Calculated properties

## vitreous GeSe, reaction Ge-Ge + HF → Ge-F + H-Ge of one molecule with one Ge-Ge bond, at one 2.55 Å bond picked as typical, with the attacked Ge bonded to 2 Se and 2 Ge, and the leaving Ge to 3 Se and 1 Ge at angles of 105°, 115° and 132° to the bond, in the product
r2SCAN+rVV10 results
remark: a learned potential made the glass
atoms-in-molecules (AIM) charge on the Ge undergoing attack: 1.09 e
net Bader charge on the departing Ge: 1.11 e
AIM charge on the fluorine atom from the reactant molecule: -0.74 e
Bader charge on the transferred H atom: -0.26 e